Simulation summary

gaseous IrOCl2, name: dichlorooxoiridium / G0W0@ωB97X-D3(BJ)//ωB97X-D3(BJ) (remark: not checked against measurements) / binding energy of occupied level 13 counted down from the HOMO, degenerate levels counted once 16.0 eV / binding energy of occupied level 14 counted down from the HOMO, degenerate levels counted once 16.2 eV / binding energy of occupied level 15 counted down from the HOMO, degenerate levels counted once 16.5 eV / binding energy of occupied level 16 counted down from the HOMO, degenerate levels counted once 25.7 eV / binding energy of occupied level 17 counted down from the HOMO, degenerate levels counted once 30.1 eV / binding energy of occupied level 18 counted down from the HOMO, degenerate levels counted once 31.0 eV